At the HSE06 level, a neutral missing iodine atom in a sheet of TlAcI (relative to the pure elements, supercell of 24 atoms) shows a defect formation enthalpy ΔH_f of 3.56 eV.
At the PBEsol level, a neutral He interstitial in Ta2NbMoB4 in Amm2 (24-atom cell, from the pure elements) shows a defect formation enthalpy ΔH_f of 5.89 eV.
According to r2SCAN, a neutral missing titanium atom (next to 8 Al and 4 Ti) in Al6TaTi5 in Cmmm (relative to the pure elements, supercell of 36 atoms) has a defect formation enthalpy ΔH_f of 2.13 eV.
At the HSE06 level, a neutral missing cobalt atom (site 2 of 3) in Ni12Co5Fe in Cmmm (relative to the pure elements, supercell of 36 atoms) (remark: doubtful: it includes the strain energy of another functional's geometry) shows a defect formation enthalpy ΔH_f of 1.80 eV.
At the r2SCAN level, a neutral missing silicon atom (site 2 of 6) in Si8CGe7 in Pmm2 (relative to the pure elements, supercell of 32 atoms) shows a defect formation enthalpy ΔH_f of 2.53 eV.
At the rev-vdW-DF2 level, a neutral missing titanium atom (site 1 of 2) in Ru6NbTa2Ti3 in I4/mmm (relative to the pure elements, supercell of 24 atoms) (remark: doubtful: it includes the strain energy of another functional's geometry) shows a defect formation enthalpy ΔH_f of 1.85 eV.
According to optB88-vdW, a neutral Ca-on-Ba antisite in Ba4CaF10 in I4/m (30-atom cell, from the pure elements) (remark: doubtful: it includes the strain energy of another functional's geometry) has a defect formation enthalpy ΔH_f of 0.25 eV.
According to PBEsol, a neutral missing gallium atom in Al3Ga2Zn2 in P-1 (relative to the pure elements, supercell of 28 atoms) has a defect formation enthalpy ΔH_f of 0.39 eV.
At the r2SCAN level, a neutral W vacancy in ZrNbW4 in F-43m (24-atom cell, from the pure elements) shows a defect formation enthalpy ΔH_f of 3.60 eV.
According to vdW-DF2, a neutral missing tellurium atom (site 3 of 3) in ordered Mg0.5Cd0.5Se0.25Te0.75 in R3m (relative to the pure elements, supercell of 32 atoms) (remark: doubtful: it includes the strain energy of another functional's geometry) has a defect formation enthalpy ΔH_f of 1.83 eV.
At the PET-OMat-S (machine-learned potential) level, a neutral missing nitrogen atom (next to 2 Hf and 4 Zr) in NbZr5Hf2N8 in P2/m (relative to the pure elements, supercell of 32 atoms) shows a defect formation enthalpy ΔH_f of 3.46 eV.
According to PBEsol, a neutral missing strontium atom in InSr2BaO in P4/mmm (relative to the pure elements, supercell of 30 atoms) has a defect formation enthalpy ΔH_f of 1.27 eV.
At the LDA level, a neutral magnesium interstitial in Al4Mg8Ca in C2/m (relative to the pure elements, supercell of 26 atoms) (remark: doubtful: it includes the strain energy of another functional's geometry) shows a defect formation enthalpy ΔH_f of 1.54 eV.
According to r2SCAN+D3(BJ), neutral antisite silver on the niobium sublattice in NbAg3Se2Te2 in Cmm2 (relative to the pure elements, supercell of 32 atoms) (remark: doubtful: it includes the strain energy of another functional's geometry) has a defect formation enthalpy ΔH_f of 4.74 eV.
At the PET-OMat-S (machine-learned potential) level, a neutral missing tungsten atom (site 3 of 3) in MoW2Ta3 in Cmmm (relative to the pure elements, supercell of 36 atoms) shows a defect formation enthalpy ΔH_f of 3.20 eV.
At the PET-OMat-S (machine-learned potential) level, a neutral missing ruthenium atom (next to 3 Mo, 5 Ru and 4 W) in Ru7Mo3W3 in R3m (relative to the pure elements, supercell of 52 atoms) shows a defect formation enthalpy ΔH_f of 0.80 eV.
According to PBEsol, a neutral missing tin atom in SnSc2MgN4 in Pmm2 (relative to the pure elements, supercell of 32 atoms) has a defect formation enthalpy ΔH_f of 6.73 eV.
According to PBEsol, a neutral missing nitrogen atom in chalcopyrite zinc germanium nitride (relative to the pure elements, supercell of 32 atoms) has a defect formation enthalpy ΔH_f of 2.89 eV.
At the HSE06 level, neutral antisite phosphorus on the selenium sublattice (site 2 of 2) in Y6GeP2Se3 in P-1 (relative to the pure elements, supercell of 36 atoms) (remark: doubtful: it includes the strain energy of another functional's geometry) shows a defect formation enthalpy ΔH_f of 0.46 eV.
At the HSE06+D3(BJ) level, neutral fluorine in an interstitial position in ordered Hf0.5Zr0.25Ti0.25Se2 in P3m1 (relative to the pure elements, supercell of 36 atoms) (remark: doubtful: it includes the strain energy of another functional's geometry) shows a defect formation enthalpy ΔH_f of -1.35 eV.
At the r2SCAN level, a neutral Li interstitial in α-CaB2H8 in Fddd (44-atom cell, from the pure elements) shows a defect formation enthalpy ΔH_f of 0.88 eV.
According to AM05, neutral antisite scandium on the indium sublattice in InSc2N3 in Pmmm (relative to the pure elements, supercell of 48 atoms) (remark: doubtful: it includes the strain energy of another functional's geometry) has a defect formation enthalpy ΔH_f of -4.61 eV.
According to HSE06, a neutral Br vacancy (site 6 of 6) in CsLi2YBr6 in P1 (30-atom cell, from the pure elements) has a defect formation enthalpy ΔH_f of 4.20 eV.
At the r2SCAN level, neutral nitrogen in an interstitial position in BiSc5Te4 in Immm (relative to the pure elements, supercell of 30 atoms) shows a defect formation enthalpy ΔH_f of -1.93 eV.
According to r2SCAN, neutral antisite zirconium on the aluminum sublattice (next to 9 Al, 4 Cu and 1 Zr) in Al7Cu5Zr in C2 (relative to the pure elements, supercell of 26 atoms) has a defect formation enthalpy ΔH_f of 0.75 eV.
At the PET-OMAD-S (machine-learned potential) level, neutral antisite antimony on the palladium sublattice in NiPd3Sb8 in R-3 (relative to the pure elements, supercell of 24 atoms) shows a defect formation enthalpy ΔH_f of 1.90 eV.
According to r2SCAN, a neutral missing palladium atom in PdIr2Si2 in P4/mbm (relative to the pure elements, supercell of 40 atoms) has a defect formation enthalpy ΔH_f of 0.61 eV.
At the PBEsol level, neutral antisite magnesium on the cobalt sublattice (4-fold site) in Co6MgSbAs3 in P-6m2 (relative to the pure elements, supercell of 33 atoms) shows a defect formation enthalpy ΔH_f of 1.20 eV.
At the r2SCAN+D3(BJ) level, neutral oxygen in an interstitial position in ordered In0.5Ga0.5F3 in P-31c (relative to the pure elements, supercell of 48 atoms) (remark: doubtful: the cell isn't fully relaxed) shows a defect formation enthalpy ΔH_f of 2.85 eV.
At the HSE06 level, a neutral missing barium atom in Cr2Ba3S6 in R-3c (relative to the pure elements, supercell of 44 atoms) (remark: not the ground state; doubtful: it includes the strain energy of another functional's geometry) shows a defect formation enthalpy ΔH_f of 6.85 eV.
According to PBEsol, neutral antisite antimony on the indium sublattice (next to 1 As and 3 N) in In4NAs2Sb in R3m (relative to the pure elements, supercell of 32 atoms) has a defect formation enthalpy ΔH_f of 0.80 eV.
At the PBEsol level, a neutral missing barium atom in Al2Ag2Ba in I4/mmm (relative to the pure elements, supercell of 25 atoms) shows a defect formation enthalpy ΔH_f of 3.33 eV.